Simulation summary

MS2 run on Pt₃TeSe₅ in P3m1, +1.5% isotropic strain within the (0001) plane (remark: doubtful: the average over energy may be far from the value at the Fermi level itself, and can even change the other way) finished: electronic DOS in a window of about ±0.2 eV centered on the Fermi energy = 0.240 states/eV per atom
r2SCAN meta-GGA run on β1-NiZn, +3% biaxial strain parallel to (001), zero out-of-plane strain finished: electronic DOS in a window of about ±0.2 eV centered on the Fermi energy = 0.311 states/eV per atom, average electron speed at the Fermi level = 7.316 10⁵ m/s
DFT-LDA run on FeCoB in Ima2 (remark: doubtful) finished: electronic DOS in a window of about ±0.2 eV centered on the Fermi energy = 0.807 states/eV per atom
revTPSS run on BVSi₂ in R3m, pressure: 2 GPa finished: electronic DOS in a window of about ±0.2 eV centered on the Fermi energy = 0.443 states/eV per atom, average electron speed at the Fermi level = 4.738 10⁵ m/s
r2SCAN meta-GGA run on rock salt YSe, +2.4% biaxial strain parallel to (001), zero out-of-plane strain finished: electronic DOS in a window of about ±0.2 eV centered on the Fermi energy = 0.517 states/eV per atom, average electron speed at the Fermi level = 8.076 10⁵ m/s, E_strained − E_unstrained = 17.39 meV/atom, average in-plane normal stress (+ tensile, − compressive) = 4.642 GPa
DFT (PBE) run on HfTaSe4, sheet, +3% biaxial strain in its plane finished: electronic DOS in a window of about ±0.2 eV centered on the Fermi energy = 0.441 states/eV per atom, E_strained − E_unstrained = 18.15 meV/atom, mean normal membrane stress (tension positive) = 2.355 N/m
BLYP run on TaNbAsP in Imm2 finished: electronic DOS in a window of about ±0.2 eV centered on the Fermi energy = 0.153 states/eV per atom, average electron speed at the Fermi level = 3.341 10⁵ m/s
rev-vdW-DF2 run on YRh₂ in Fd3̄m, -2.25% biaxial strain parallel to (001), zero out-of-plane strain (remark: doubtful: the k-mesh, or the interpolation on it, may be too coarse) finished: electronic DOS in a window of about ±0.2 eV centered on the Fermi energy = 0.510 states/eV per atom
DFT (PBEsol) run on CoPt₂NiAl₄ in I4mm, -1% isotropic strain within the (001) plane finished: electronic DOS in a window of about ±0.2 eV centered on the Fermi energy = 0.471 states/eV per atom, near-EF spin polarization = 7.11 %, maximum local spin moment = 0.223 μB, E_strained − E_unstrained = 1.293 meV/atom, average in-plane normal stress (+ tensile, − compressive) = -1.103 GPa
DFT-LDA run on HfWC2 in R-3m finished: electronic DOS in a window of about ±0.2 eV centered on the Fermi energy = 0.284 states/eV per atom, average electron speed at the Fermi level = 5.985 10⁵ m/s
LAK run on ZrTiH₂ in Pmmm, +2% biaxial strain parallel to (010), zero out-of-plane strain finished: electronic DOS in a window of about ±0.2 eV centered on the Fermi energy = 0.462 states/eV per atom, average electron speed at the Fermi level = 3.196 10⁵ m/s
DFT (PBE) run on NiGe in F4̄3m finished: electronic DOS in a window of about ±0.2 eV centered on the Fermi energy = 0.523 states/eV per atom, average electron speed at the Fermi level = 7.873 10⁵ m/s
SCAN run on CoZnOTe in P3m1 finished: electronic DOS in a window of about ±0.2 eV centered on the Fermi energy = 0.389 states/eV per atom, average electron speed at the Fermi level = 4.332 10⁵ m/s, near-EF spin polarization = -63.33 %, maximum local spin moment = 2.356 μB
DFT (PBEsol) run on Sn₂Si₂CGe₃ in R3m, -3% isotropic strain within the (0001) plane finished: electronic DOS in a window of about ±0.2 eV centered on the Fermi energy = 0.150 states/eV per atom, E_strained − E_unstrained = 21.59 meV/atom, average in-plane normal stress (+ tensile, − compressive) = -5.347 GPa
DFT (PBEsol) run on Mo2N in I41/amd, -1% biaxial strain in the (001) plane finished: electronic DOS in a window of about ±0.2 eV centered on the Fermi energy = 0.665 states/eV per atom, E_strained − E_unstrained = 4.419 meV/atom, average in-plane normal stress (+ tensile, − compressive) = -6.058 GPa
DFT-LDA run on TiTaNb₂Ru₄ in Amm2 finished: electronic DOS in a window of about ±0.2 eV centered on the Fermi energy = 0.940 states/eV per atom